DFT results

Within r2SCAN+rVV10, a statistically disordered mixed crystal of Sc₂Te₀.₇₅S₂.₂₅ [Fddd] is found to have a formation energy from the elements of -1.98 eV atom⁻¹.

Within r2SCAN meta-GGA, a random alloy of Y2O2.938Se0.062 [Ia-3] is found to have a formation energy from the elements of -3.81 eV atom⁻¹.